Calculated properties

compound	symmetry	method	heat of formation [eV/atom]
Cs$_{2}$Ba$_{3}$Bi$_{4}$	P2$_{1}$/c, no. 14	r2SCAN+rVV10	-0.9
Cr$_{2}$Sn$_{2}$S$_{5}$	Pc, no. 7	r2SCAN+rVV10	-0.8
PtGeO$_{3}$	C2/c, no. 15	r2SCAN	-1.2
Ga$_{2}$GeO$_{5}$	P2/m, no. 10	r2SCAN	-2.0
NaAgFe$_{2}$S$_{4}$	I$\bar{4}$, no. 82	r2SCAN	-0.7
In$_{2}$SnO$_{2}$	I4/mmm, no. 139	r2SCAN+rVV10	-0.9
Sn$_{5}$Si	Pma2, no. 28	r2SCAN	0.1
PbFe$_{6}$O$_{10}$	F23, no. 196	r2SCAN+U	-1.5
Ba$_{2}$MoN$_{2}$	P2$_{1}$2$_{1}$2, no. 18	r2SCAN	-0.8
BaY2S4	P-4m2	r2SCAN+rVV10	-2.4
Heusler LuCo$_{2}$Sn	-	r2SCAN	-0.3
Mn3AlO6	Ia-3	r2SCAN+U	-2.4